DFT results

r2SCAN with half a core hole predicts that an O atom (neighbours Zn at 1.85 Å (which has 3 O), Ga at 1.90 Å (5 O), Ga at 1.95 Å (4 O); 3.53 Å from the defect) at an O vacancy (charge 0; the missing O was bonded to 1 In, 1 Ga and 1 Zn; nearest metals Ga at 1.5 Å, In at 1.9 Å, Zn at 3.0 Å, Zn at 3.4 Å and Zn at 3.7 Å) in InGaZnO$_4$ (amorphous, low density, 5.24 g/cm³) (smeared by 1 eV, energy axis anchored to the peak position measured for ZnO) (remark: not checked against measurements; a learned potential made the glass) has an O K-edge XAS peak cross-section (1st of 4 peaks) of 1.13 Mb, an O K-edge absorption cross section at the 2nd of 4 peaks of 0.95 Mb, an oxygen K-edge X-ray absorption cross section at peak 3 of 4 of 0.54 Mb and an O K-edge absorption cross section at the 4th of 4 peaks of 0.45 Mb.